DFT results

We ran r2SCAN+rVV10 on the (130) surface of Ba5PdHf4O14 (space group P4/m) and found that its surface energy is 1.54 J/m2.
We ran r2SCAN on Heusler FeCo2Si (210) and found that its surface energy is 2.68 J/m2.
We ran r2SCAN on rhombohedral Ta3N (0001) (space group R-3c) and found that its surface energy is 2.81 J/m2.
We ran r2SCAN+rVV10 on rhombohedral NaGeN (0001) (space group R3m) (remark: may be polar) and found that its surface energy is 1.01 J/m2.
We ran r2SCAN on trigonal InZrHf2B4 (0001) (space group P3m1) and found that its surface energy is 1.67 J/m2.
When rhombohedral SbTe3 (01-15) (space group R-3m) is calculated with r2SCAN+rVV10, the surface energy is 0.39 J/m2.
When trigonal AlCo2Si2 (20-21) (space group P3m1) (treated as non-magnetic) is calculated with r2SCAN, the surface energy is 2.08 J/m2.
We ran r2SCAN on rhombohedral Ta4Hg3O12 (0001) (space group R3m) (remark: may be polar) and found that its surface energy is 0.82 J/m2.
We ran r2SCAN on tetragonal ZnMgS2 (102) (space group I-42d) and found that its surface energy is 0.60 J/m2.
When the (111) surface of Cu7Al (space group Fm-3m) is calculated with r2SCAN, the surface energy is 1.54 J/m2.
When tetragonal Sn4S5 (110) (space group I4/m) is calculated with r2SCAN+rVV10, the surface energy is 0.23 J/m2.
When triclinic NbNOF6 (1-10) (space group P-1) is calculated with r2SCAN+rVV10, the surface energy is 0.21 J/m2.
When orthorhombic AlKSb4 (001) (space group Pnma) is calculated with r2SCAN+rVV10, the surface energy is 0.56 J/m2.
When monoclinic W2NdPrN6 (112) (space group Pc) is calculated with r2SCAN (remark: may be polar), the surface energy is 1.64 J/m2.
When trigonal Mg11N (10-13) (space group P-3m1) is calculated with r2SCAN, the surface energy is 0.75 J/m2.
When orthorhombic Ru3BaO6 (001) (space group Cmcm) is calculated with r2SCAN (remark: may be polar), the surface energy is 1.10 J/m2.